Formula  Symmetry  Theory  Formation energy from the elements [eV atom⁻¹]
orthorhombic NbGdSiN₄  Pna2₁  r²SCAN+rVV10  -1.40
cubic WNa₂S₄  Fd3̄m  HSE  -0.83
TcFe2B  I-4  r²SCAN  -0.13
Th2TcAuSnTe  R3m  r²SCAN  -0.62
orthorhombic SnSrGeO₅  Pbam  r²SCAN  -2.24
rhombohedral Ni₃BiO₆  R3  r²SCAN+U+rVV10  -1.07
monoclinic VSr₂O₄F  P2₁/c  r²SCAN+rVV10  -3.37
cubic SnIrZr₂  Fm3̄m  r²SCAN  -0.39
trigonal In₂Ge₂S₃  P3̄m1  r²SCAN+rVV10  -0.35
orthorhombic Pd₂S  Pmma  r²SCAN+rVV10  -0.29
monoclinic Fe₂Ni₂BaN₄  C2/c  r²SCAN  -0.27
Sc2GaTiO5  P-1  r²SCAN+U  -3.19
orthorhombic BeCu₂O₃  Cmc2₁  r²SCAN+U  -1.39
monoclinic Mg₃SiPN₅  P2₁/c  r²SCAN+rVV10  -1.26
monoclinic ErEuCe₃N₅  Cm  r²SCAN  -1.68
trigonal MoV₂S₆  P3m1  r²SCAN+rVV10  -1.02
Cu2ZrO4  P-1  r²SCAN  -2.01
orthorhombic Al₂ZnSiO₆  Cmce  r²SCAN  -2.90
triclinic IrCoO₃  P1̄  r²SCAN+U  -1.02
tetragonal Cr₂SmSi₂  P4/nmm  r²SCAN  -0.36
monoclinic CrCu₂O₅  C2/m  r²SCAN+U  -1.24
monoclinic antimony arsenide  P2/m  r²SCAN+rVV10  0.01
Ba2CaMnSe4  Pnma  r²SCAN  -1.98
Ni2SbP  P-6m2  r²SCAN+rVV10  -0.26
tetragonal CuPtTi  I4mm  r²SCAN  -0.68
triclinic TaCuF₈  P1̄  r²SCAN+rVV10  -2.75
monoclinic WVSi₂  P2₁  r²SCAN  -0.33
triclinic CuPtFeCrW₄  P1̄  r²SCAN  -0.03
triclinic W₆Fe₃Mn₁₂NiNaO₃₆  P1  r²SCAN+U  -2.02
cubic IrCoMnSi  F4̄3m  r²SCAN+rVV10  -0.57
InZrN  P4/nmm  r²SCAN  -1.27
triclinic NiBiY₂O₆  P1  r²SCAN+U+rVV10  -2.56